Calculated properties

Crystal & Case & Functional & Mean Born effective charge of Sn [e] & Mean Born effective charge of Hf [e] & Mean Born effective charge of O [e] \\
\hline
polar orthorhombic (Pca21) HfO2 with Sn on 25% of the cation sites & stress-free, one quasi-random Hf24Sn8O64 cell & r2SCAN+rVV10 & 4.51 & 5.16 & -2.50 \\
monoclinic HfO2 (P21/c) alloyed with Sn at 6.25% of the metal sites & Hf30Sn2O64 SQS supercell, one configuration, matched to the polar phase's (001) plane at +2% biaxial strain, own lowest-energy orientation & r2SCAN+rVV10 & 4.52 & 5.13 & -2.55 \\